{"formula": "ThCsBrCl₄", "sg": "No. 62", "xc": "r2SCAN+rVV10", "calculated band gap [eV]": 4.32}
{"formula": "PbRbBr₃", "sg": "No. 62", "xc": "HSE06", "calculated band gap [eV]": 3.61}